1. Ta₂SiO₇ [P2/c, monoclinic]: r2SCAN+rVV10 density 7.01 g/cm³, energy above competing phases 37 meV/atom, cohesive energy 7.22 eV/atom
2. 2H-SiC [P63mc]: r2SCAN+rVV10 density 3.23 g/cm³, energy above competing phases -319 meV/atom, cohesive energy 6.58 eV/atom [experiment: density 3.2 g/cm³ (2H wurtzite, single crystal, X-ray density, X-ray diffraction); SiC (β (cubic), F-43m): cohesive energy 6.34 eV per atom]